First-principles data

## NaYMn6O8 (R3)
PBE+U results
average volume per atom: 13 A^3/atom

## rutile (TiO2), +1% biaxial strain in the (001) plane, other dimensions held
PBEsol results
calculated energy band gap: 1.8 eV
experiment: unstrained TiO2 (rutile, P42/mnm): band gap 3.05 eV (298 K)

## Al3PAs2 (P3m1, no. 156), +0.5% biaxial strain in the (11-20) plane
PET-MAD-S 1.6 (machine-learned potential) results
strain energy: 0.565 meV atom⁻¹
average of the two in-plane principal stresses (tension taken as positive): 0.786 GPa

## NaBiS2 (R-3m, no. 166)
LDA results
average electron effective mass: 0.22 m0

## HfSiO4 (P-4m2)
SevenNet-l3i5 (machine-learned potential) results
lowest zone-center optical phonon frequency (negative if imaginary): -106.0 cm-1

## α-quartz GeO2 (P3121)
revPBE results
calculated energy band gap: 2.9 eV
experiment: band gap 6.6 eV (hexagonal, quartz type)

## ordered Si0.5Ge0.5 (Imm2, no. 44)
LDA results
average volume per atom: 21 A^3/atom

## ordered In0.75Al0.25N (Pm, no. 6), -0.75% biaxial strain in the (100) plane
optB88-vdW results
hole effective mass m_h* harmonically averaged over directions: 0.186 m0

## Cd5HgTe6 (C2/m)
PW91 results
remark: doubtful: it includes the strain energy of another functional's geometry
formation energy from the elements: -0.3 eV/atom

## In2Ga2AlP5 (R3m, no. 160), -1.2% biaxial strain in the (0001) plane
r2SCAN results
average volume per atom: 22 A^3/atom

## ZrSe2 (P-3m1), at 3 GPa
LDA results
G_VRH: 36.71 GPa
Young's modulus E in the Hill approximation: 90.98 GPa
elastic stiffness constant C11: 132.4 GPa
elastic stiffness constant C12: 31.32 GPa
elastic stiffness constant C13: 25.90 GPa
elastic stiffness constant C33: 98.35 GPa

## Li3Bi (P63/mmc, no. 194)
GW (G₀W₀@PBE) results
calculated energy band gap: 0.9 eV
experiment: Li3Bi (Fm-3m): band gap 0.7 eV (thermal gap)

## full-Heusler VFe2Al
r2SCAN results
average volume per atom: 11 A^3/atom

## Hg3PO4I (P213, no. 198)
PBEsol results
calculated smallest direct gap: 1.783 eV

## As2AlB3N6 (P3m1, no. 156), at 6 GPa
PBE+D3(BJ) results
average volume per atom: 10 A^3/atom

## HfTi3O8 (C222), +2.25% uniaxial strain along [100]
PBEsol results
d_max from Ti to its first coordination shell: 2.039 Å
average lateral strain: -0.940 %

## InGaSeTe (Fmmm, no. 69), +2.25% biaxial strain in the (001) plane
r2SCAN results
average volume per atom: 30 A^3/atom

## SnGe (R-3m), +1.5% uniaxial strain along [11-20]
PBE+SOC results
DOS near E_F (about ±0.2 eV): 0.046 states/eV per atom

## CuNi (P-6m2, no. 187), on the lattice of PdNi
LDA (VWN) results
Fermi velocity averaged over the Fermi surface: 2.697 10⁵ m/s
largest local magnetic moment (spin contribution): 0.097 μ_B

## ordered Sn0.5Si0.5O2 (Cmmm, no. 65)
rigid-ion Morse (force field) results
lowest zone-center optical phonon frequency (negative if imaginary): -217.5 cm-1

## ordered GaP0.5As0.5 (P-4m2, no. 115), +1.5% shear strain between [110] and [001]
PBE results
remark: doubtful
direction-averaged optical dielectric constant: 12.83
orientationally averaged refractive index in the long-wavelength limit: 3.582

## beta-pyrochlore CsOs2O6
MACE-MPA-0 (machine-learned potential) results
average volume per atom: 15 A^3/atom

## Bi2O2Te (R-3m, no. 166), on the lattice of Bi2O2Se
r2SCAN+D4 results
calculated energy band gap: 0.0 eV

## Al2CoCu (P4/mmm, no. 123), +2.4% uniaxial strain along [110]
PBEsol results
average volume per atom: 12 A^3/atom